Calculated properties

1. SO3 (P21/c, monoclinic), iron at the sulfur position (FeS), 1/8 substitution: DFT-r2SCAN calculated widest band gap in the vicinity of the Fermi level 2.259 eV, calculated energy gap between occupied and unoccupied states 1.338 eV
2. SnGa4S7 (Pc), P substituting for S (site 4 of 7), 1 in 14: PET-OMat-S (machine-learned potential) substitution energy E_sub 1.7 eV
3. Hf3S3Se2Te (Cm, monoclinic), isolated sheet, 2 ML: r2SCAN+D3(BJ) cleaving energy 0.3 J/m^2
4. Ti3Nb3Al10 (Cmmm, orthorhombic): rMS-RPBEl DOS within ~0.4 eV of EF 0.515 states/eV per atom
5. La2CoCuC (P4/mmm, tetragonal), silver at the copper position (AgCu), 1/6 substitution: DFT-r2SCAN substitution energy E_sub -0.4 eV
6. TiCo2Se3 (P21/m, monoclinic), isolated sheet, layer number N = 1: DFT-HSE06 ionisation energy 5.1 eV
7. LaIr2Al2 (P4/nmm, tetragonal), (1 0 0) surface, thickness t = 12.8 Å: r2SCAN+D3(BJ) DOS within ~0.2 eV of EF 0.543 states/eV per atom
8. stannite Cu2CdGeSe4 (I-42m, tetragonal), silver at the copper position (AgCu), 1/8 substitution: DFT-r2SCAN unit-cell edge length a 5.803 angstrom, unit-cell edge length c 11.16 angstrom, average distance from the dopant site to its 4 nearest neighbors 2.600 angstrom, change in average atomic volume 1.689 %